GaN (gallium nitride) (P63mc, no. 186), Cd_Ga at an a-type edge threading dislocation, Burgers vector 1/3⟨11-20⟩, line along [0001], glide plane (1-100), core structure: 5/7 ring, one defect per 10.4 Å of line by r²SCAN (remark: not checked against measurements) → 0/-1 charge-state transition energy at the dislocation core, referenced to the bulk valence band edge 1.28 eV, charge transition level ε(0/-1) in the bulk, relative to the VBM 0.22 eV
reaction Sc(Me-amd)Cp2(g) + 4 [Al(CH3)2Cl]2(g) → Al3Sc(s) + AlCp(g) + 4 Al(CH3)Cl2(g) + 19/2 C2H4(g) + 2 HCN(g) + 5 H2(g), Me-amd: N,N'-dimethylacetamidinate by optB88-vdW//rev-vdW-DF2 (remark: this method missed its lab check, putting depositions too far uphill) → E_elec(products) − E_elec(reactants) 19.44 eV, reaction free energy ΔG(T = 200 °C, pi = 1 bar for each gas) 7.18 eV, reaction free energy ΔG(T = 300 °C, pi = 1 bar for each gas) 4.95 eV, reaction free energy ΔG(T = 400 °C, pi = 1 bar for each gas) 2.74 eV
AlN with dual cation substitution by Ca (16.7%) and Si (16.7%) in the layered-hexagonal (h-BN-type) phase, layers held planar, epitaxial constraint: wurtzite-phase (0001), biaxial strain 0%, single quasirandom configuration, Al32Ca8Si8N48 by DFT-LDA (remark: not checked against measurements) → total energy difference with respect to the wurtzite-phase film 445.9 meV per formula unit
amorphous In-Ga oxide (In:Ga = 3:1), In atom (bonded to 6 O; 3.98 Å from the defect) at interstitial H (charge -1; as H on metal; nearest metals In at 1.8 Å, In at 2.1 Å, In at 2.8 Å, In at 2.9 Å and In at 3.5 Å) by r²SCAN (remark: not checked against measurements; a learned potential made the glass; usually not the lowest form at this charge; without the cell's charged background, about 0.2 eV higher per unit of positive charge; with the core hole its sign may differ) → initial-state contribution to the In 1s binding energy shift from the average over In atoms in the defect-free film 0.56 eV, initial-state ΔBE(In 1s) vs. the same atom without the defect 0.07 eV
GaAs (gallium arsenide), Pd-for-Ga substitution, net magnetization 2 μB (q = -1), 1 μB (q = -2) by HSE06 + one-dimensional multiphonon theory (remark: the spin is unsure; from an extrapolated curve; such values missed their lab check badly, and real capture can be far faster) → direct nonradiative multiphonon electron capture cross section at T = 300 K, initial charge state -1 5.8e-17 cm², direct nonradiative multiphonon electron capture cross section at T = 150 K, initial charge state -1 2.9e-17 cm², direct nonradiative multiphonon electron capture cross section at T = 450 K, initial charge state -1 6.9e-17 cm², electron capture coefficient Cn at 300 K by direct multiphonon capture, initial charge state -1 2.8e-09 cm³/s, activation energy of the electron capture cross-section near 300 K, charge state -1 0.02 eV
aqueous Sc-N scission with HF2⁻ as the etching species (ScF2(H2O)-NHSc(OH)2(H2O) cluster for ScN), plus 3 explicit H2O, etchant conc. 1 M, route beginning with attachment of the incoming group to the metal by ωB97M-V/SMD//B3LYP-D4 (remark: this method missed its lab check; includes the metal's uptake of water; the metal may hold too few waters; forms with a further bridge, which can be much lower, were left out) → relative Gibbs energy of the post-reaction complex (25 °C, separated reactants as zero) -212.4 kJ/mol
Mo2N(001) (β phase, bare surface), etch step *NH + HCl(g) → Cl (on 2 Mo) + *NH-H (HCl splitting its H-Cl bond; once the site has reacted with 1 HCl), surface area of 1.44 nm² per cell by RPBE//r2SCAN+rVV10 (remark: not checked against measurements; a barrierless path may exist; a higher saddle may lie on the way; a lower path may exist; its electronic state is in doubt; r2SCAN+rVV10's magnetism here may be an artefact; the saddle covers only a later part of the step; the surface is metastable, as it has a lower form) → ΔE‡ relative to the initial state 1.37 eV, transition-state energy vs. reactants at infinite separation -0.24 eV
amorphous 5:1:6 indium-gallium-zinc oxide, metal atom (of those within 4 Å) whose 1s level changes most at interstitial H (charge +1) by LAK on r2SCAN geometries (remark: such values missed their lab check, which had only other elements; a learned potential made the glass; some sites include a lasting rearrangement of the glass) → average absolute ¹¹⁵In quadrupole coupling constant C_Q over 13 sites occupied by In 222 MHz, magnitude of the ¹¹⁵In NQCC C_Q, lowest of 13 In-occupied sites 124 MHz, ¹¹⁵In quadrupole coupling e²qQ/h (C_Q), largest magnitude among 13 sites occupied by In 338 MHz, 1σ width of the distribution of indium-115 quadrupolar coupling (C_Q) magnitudes over 13 In sites 62 MHz
Si(100)-2×1 surface saturated with H–Si–Si–OH dimers, all oriented the same way within a row, C atom (bonded to 3 H and C; one of 4 alike) of intact adsorbed Hf(NEtMe)4, θ = 0.42 nm⁻² by r2SCAN on r2SCAN+rVV10 geometries (remark: the surface is metastable, as it has a lower form; at best metastable, as a reacted form is lower) → atoms-in-molecules (AIM) charge on C in the ground state 0.01 e, QTAIM charge of C in the presence of the core hole, including the hole's charge -1.10 e, number of electrons gained by the adsorbate on core-hole formation from Bader analysis, which overestimates the charge transfer 0.07, initial-state C 1s CLS range over like atoms (max − min) 0.18 eV
cubic yttrium oxide, Si–O defect pair (Si_Y–O_i), charge -1, C1 symmetry, local vibrational mode: the 5th highest of 5 found about its light atoms by r²SCAN (remark: may lie within the host's longitudinal optical band) → squared amplitude of the normalised mass-weighted eigenvector on one O atom at a distance of 1.66 Å from the defect Si 0.03
V_O near the orthorhombic HfO2(100)/amorphous Al2O3 interface, interface 2, depth 3.9 Å into a-Al2O3, 3 aluminum neighbors by HISS (remark: one site in one model; a nearby site is lower; a lower state of another sort isn't counted; includes a wider rearrangement of the stack; not converged with the cell's size; a lower structure may be missing; the same calculation in HSE06 missed its lab check) → Hubbard U of the defect level, U_eff, with q = +1 as the middle charge state -1.18 eV
monoclinic HfO2(-111) hydroxylated to 2.3 bridged and 2.3 terminal OH groups/nm², surface O atom (bonded to Hf, and to Sb of the adsorbate; accepting an H bond from O; level with the adsorbate-free surface's top heavy atom) beside the adsorbed product of the step O-H* + Sb(NMe2)3 → O-Sb(NMe2)2* + HNMe2, θ = 0.76 nm⁻² by r2SCAN ΔSCF on r2SCAN+rVV10 geometries (remark: its lab check passed, but had no case like this; the product may have lower forms) → initial-state contribution to the O 1s core-level shift relative to the substrate peak 0.15 eV
amorphous indium-gallium oxide (1:5 In:Ga), O atom (neighbours Ga at 1.83 Å (which has 5 O), Ga at 1.92 Å (5 O), In at 2.16 Å (6 O)), pristine, quenched model 4, 1 eV broadening, energies calibrated against the measured ZnO peak by r2SCAN with a full core hole (remark: not checked against measurements; a learned potential made the glass) → O K-edge absorption cross section at the 1st of 2 peaks 1.34 Mb, O K-edge XAS intensity at the top of peak 2 of 2 (as a cross section) 0.76 Mb
beta-gallium oxide (C2/m, no. 12), S–Ga defect pair (S_O–Ga_i), charge +3, on the Ga site with 4 O at 1.84 to 1.87 Å and the O site with 3 Ga at 1.84 to 1.94 Å, atom: Ga with 4 O at 1.75 to 1.90 Å and 1 Ga at 2.60 Å, part of the defect by HSE06 ΔSCF on r2SCAN geometries (remark: such values missed their lab check, which had only other elements) → Ga 2p BE shift referenced to the mean over Ga sites in the pristine host 1.75 eV
F⁻-induced Hf–N scission under aqueous conditions in the Hf(OH)3-NH2 cluster model of an oxidized hafnium nitride surface, plus 3 explicit H2O, etchant conc. 1 M, route beginning with attachment of the incoming group to the metal by PBE0-D3(BJ)/SMD//B3LYP-D4 (remark: this method missed its lab check; includes the metal's uptake of water; the metal may hold too few waters) → Gibbs energy change ΔG for forming the prereaction complex from the separated reactants at 25 °C -84.3 kJ/mol, Gibbs free energy of the first transition state (Hf-F bond formation) relative to the separated reactants at 25 °C -51.5 kJ/mol, free energy at 25 °C of the intermediate with the bond unbroken and a new non-aqua ligand on the metal centre, relative to the isolated reactants -118.8 kJ/mol, relative free energy of TS2 at 25 °C (Hf-N cleavage, separated reactants taken as zero) -76.8 kJ/mol, relative Gibbs energy of the post-reaction complex (25 °C, separated reactants as zero) -102.9 kJ/mol
amorphous SiO2 with a surface F coverage of 4.1 nm⁻², etch step (*O)2SiF2 + COF2(g) → (*O)SiF3 + *OCOF (COF2 breaking the Si-O back bond; once the site has reacted with 1 HF), at the silicon atom that originally has 1.56 and 1.57 Å Si-F bonds and 1.60 and 1.60 Å Si-O bonds, losing the 1.60 Å bond, 1.45 nm² per cell by r2SCAN+rVV10 (remark: one patch of a glass that a learned potential made; one site of one small amorphous model; the surface is metastable, as it has a lower form) → barrier ZPE correction (referenced to the adsorbed initial state) -0.02 eV, ZPE correction to the transition-state energy relative to the separated reactants 0.01 eV, zero-point energy term in the adsorption energy of the pre-reaction complex 0.02 eV, ZPE correction to the reaction energy (separated reactants → product) 0.03 eV
TiSi2 (titanium disilicide) (Cmcm, no. 63), V_Ti–B complex, B with 3 Si and 3 Ti neighbors, host Si shifted off the regular lattice positions by PBEsol on rescaled r2SCAN geometries (remark: not checked against measurements) → ZPE-uncorrected E_bind(B_i–vacancy) with attraction taken as positive 0.96 eV, B–vacancy binding energy (relative to interstitial B, positive for attraction, with r2SCAN ZPE correction) 1.00 eV
hydroxylated monoclinic ZrO2(-111) surface with a bridging OH density of 4.5 nm⁻², reaction O-H* + TaCl5 → O-TaCl4* + HCl (first ligand exchange), A = 1.33 nm² per surface cell by rev-vdW-DF2//r2SCAN+rVV10 (remark: not checked against measurements; a more strongly bound state lies off this path) → ΔE_ads before reaction (negative if bound) -2.34 eV
β-Si3N4(0001) with 6.0 NH2 and 6.0 NH per nm², reaction N-Si(SiCl3)Cl2* + N2H4 → N-Si(SiCl3)Cl(NHNH2)* + HCl (co-reactant's ligand exchange; following N-H* + Si2Cl6 → N-Si(SiCl3)Cl2* + HCl; the grafted Si is bonded to one NH of the surface; SiCl3 = trichlorosilyl), 1.50 nm² cell by transition-state theory on rev-vdW-DF2//r2SCAN+rVV10 (remark: r2SCAN+rVV10 missed its lab check on barriers; a higher saddle may lie on the way; the products lie above the transition state) → log10 of the surface reaction rate constant in s⁻¹, starting from the adsorbed state, at 300 °C 6.6, log10 of the surface reaction rate constant in s⁻¹, starting from the adsorbed state, at 400 °C 7.7
reaction Ru(cymene)(chd)* → Ru(cyclo[C(CH(CH2)(CH3))CHCHC(CH3)CHCH])(chd)* + H* on Ru(10-15) precovered with 11.8 H per nm², 1.69 nm² cell, chd: 1,3-cyclohexadiene, cymene: p-cymene by harmonic transition-state theory on rev-vdW-DF2 (remark: this method missed its lab check on clean surfaces' barriers; an adsorbate's ring lies on the surface, and has nearly left its metal; an adsorbed state may be short-lived; it may split as it lands; the barrier may be far too high, as the path may not begin at the reactant's lowest pose; may be too fast, as any rise to the separated fragments isn't counted) → log10(k1/s⁻¹), forward step, T = 200 °C 0.8, log10(k1/s⁻¹), forward step, T = 300 °C 2.7, log10(k1/s⁻¹), forward step, T = 400 °C 4.1
rutile titanium dioxide, Pd-for-Ti substitution, charge +2, spin 1, about Cs symmetry, nucleus: O with 3 Ti at 1.93 to 2.10 Å, 2.69 Å from the atom with the most spin by HSE (remark: a lower, rearranged state exists) → ¹⁷O principal hyperfine coupling constant (smallest in magnitude) -0.15 MHz, ¹⁷O principal hyperfine coupling constant (middle by magnitude) -9.54 MHz, largest-magnitude principal value of the ¹⁷O hyperfine tensor -10.4 MHz, core correction A1c to the ¹⁷O Fermi-contact hyperfine coupling 5.29 MHz
AlN (aluminum nitride), Os-for-Al substitution, charge -1, spin 1, about C3v symmetry, nucleus: Os with 4 N at 2.11 to 2.17 Å, part of the defect and with the most spin by PBEsol on HSE06 geometries (remark: transition-metal guests' couplings missed their lab check; much of the isotropic part may be the PAW potential's error; the PAW potential made test molecules' isotropic parts too large; the orbital term is left out, and may be large; the isotropic part lacks core polarization) → A_iso(¹⁸⁹Os) -102 MHz
amorphous Hf2Si2O5N2, reaction Si-N + HCl → Si-Cl + H-N of one molecule with one Si-N bond, at one 1.7 Å bond picked for a low transition state, with the attacked Si bonded to 3 O and 1 N, and the leaving N to 2 Si and 2 Hf at angles of 88°, 121° and 142° to the bond by PBE0-D3(BJ) on r2SCAN+rVV10 geometries (remark: a learned potential made the glass; the highest of 2 saddles; the attacked bond doesn't fully break) → computed Eg(Γ) at the transition state 5.01 eV
Si surface vacancy on ThSi2-structured LaSi2(101) with Si termination, bulk-truncated surface by RPBE (remark: the same calculation in r2SCAN missed its lab check on pure metals' adatoms; its lowest form is 2 × Si vacancy plus Si adatom; a lower path may exist; a lower form of the defect may exist; may not be converged with the cell's size; another, rearranged cut of this plane is lower; this ideal face wouldn't be stable in equilibrium) → migration barrier across [010] 1.92 eV, TS energy across [010] relative to the unreconstructed defect 1.81 eV